crystal, system, theory, remark, result
"ideal flat Cu-terminated CuAl(100) surface of the C2/m phase, free of adsorbates", "cut with its top layer 0.14 Å above the next (Al) layer, primitive surface cell, cell with β = 125°", PBEsol + Boltzmann transport, the same calculation in r2SCAN missed its lab check on pure metals, "diffuseness 1 - p of electron scattering (share of drift momentum lost, 0 if specular) 0.257; added resistivity times thickness per surface of a thick film (averaged over current directions) 5.18 μΩ cm nm; added resistivity times thickness per surface of a thick film (current along [010]) 3.69 μΩ cm nm; added resistivity times thickness per surface of a thick film (current along [001]) 6.66 μΩ cm nm; diffuseness 1 - p of electron scattering (share of drift momentum lost, 0 if specular) (before relaxation) 0.284; added resistivity times thickness per surface of a thick film (if it were fully diffuse) 20.13 μΩ cm nm"
"Al/Sc-terminated L12 Al3Sc(110) with a flat, clean surface", (1×1) surface cell, r2SCAN + Boltzmann transport, this method missed its lab check on pure metals, "diffuseness 1 - p of electron scattering (share of drift momentum lost, 0 if specular) 0.160; added resistivity times thickness per surface of a thick film (averaged over current directions) 3.97 μΩ cm nm; added resistivity times thickness per surface of a thick film (current along [001]) 4.22 μΩ cm nm; added resistivity times thickness per surface of a thick film (current along [1-10]) 3.72 μΩ cm nm; diffuseness 1 - p of electron scattering (share of drift momentum lost, 0 if specular) (before relaxation) 0.176; added resistivity times thickness per surface of a thick film (if it were fully diffuse) 24.74 μΩ cm nm"
fcc Rh(100) surface covered by a thin SiC layer quenched from the melt, "film areal density 43×10¹⁴ cm⁻², averaged over 2 structural models, A = 116 Å²", LAK + Boltzmann transport, the same calculation in r2SCAN missed its lab check; a learned potential made the layer, "diffuseness 1 - p of electron scattering (share of drift momentum lost, 0 if specular) 0.627; added resistivity times thickness per surface of a thick film 4.14 μΩ cm nm"
hcp-Ru(0001) slab with one N atom adsorbed per supercell, surface cell area 101 Å², r2SCAN + Boltzmann transport, this method missed its lab check, "diffuseness 1 - p of electron scattering (share of drift momentum lost, 0 if specular) 0.443; added resistivity times thickness per surface of a thick film 3.17 μΩ cm nm; diffuse-scattering cross-section per defect 41.4 Å²; rise in resistivity times thickness over the clean surface's, scaled to one defect per nm² 2.96 μΩ cm nm"
fcc Al(111)-(1×1)-O surface (one adatom per cell), (1×1) surface cell, r2SCAN + Boltzmann transport, this method missed its lab check; the layer's order was imposed; the layer has no moiré or disorder to scatter from, "diffuseness 1 - p of electron scattering (share of drift momentum lost, 0 if specular) 0.722; added resistivity times thickness per surface of a thick film 6.84 μΩ cm nm"
bcc W(110) roughened by 0.75 monolayer of its own atoms on random lattice sites, "ensemble average over 2 supercells, each 114 Å² in surface area", r2SCAN + Boltzmann transport, this method missed its lab check, "diffuseness 1 - p of electron scattering (share of drift momentum lost, 0 if specular) 0.622; added resistivity times thickness per surface of a thick film (averaged over current directions) 9.04 μΩ cm nm; added resistivity times thickness per surface of a thick film (current along [001]) 11.54 μΩ cm nm; added resistivity times thickness per surface of a thick film (current along [1-10]) 6.55 μΩ cm nm"
fcc Rh(111) with one adsorbed Rh atom per cell, 100 Å² surface cell, r2SCAN + Boltzmann transport, this method missed its lab check, "diffuseness 1 - p of electron scattering (share of drift momentum lost, 0 if specular) 0.812; added resistivity times thickness per surface of a thick film 4.21 μΩ cm nm; diffuse-scattering cross-section per defect 17.9 Å²; rise in resistivity times thickness over the clean surface's, scaled to one defect per nm² 0.93 μΩ cm nm"
Si-terminated C54 TiSi2(010) with one adsorbed O atom per cell, "cut with its top layer 0.72 Å above the next (Ti) layer, 163 Å² surface cell, with a the shortest axis and c the longest", LAK + Boltzmann transport, the same calculation in r2SCAN missed its lab check on pure metals; the bare face reconstructs in this cell, "diffuseness 1 - p of electron scattering (share of drift momentum lost, 0 if specular) 0.626; added resistivity times thickness per surface of a thick film (averaged over current directions) 12.12 μΩ cm nm; added resistivity times thickness per surface of a thick film (current along [100]) 9.80 μΩ cm nm; added resistivity times thickness per surface of a thick film (current along [001]) 14.58 μΩ cm nm; diffuse-scattering cross-section per defect 29.3 Å²; rise in resistivity times thickness over the clean surface's, scaled to one defect per nm² 5.68 μΩ cm nm"